DFT results

## gaseous GeO(OH)2, name: dihydroxooxogermanium
ωB97M-V//ωB97X-D3(BJ) results
remark: not checked against measurements
vertical ionization energy: 10.61 eV
adiabatic ionization energy: 10.16 eV
vertical electron affinity: 0.24 eV
adiabatic electron affinity: 1.48 eV
anion vertical detachment energy: 2.81 eV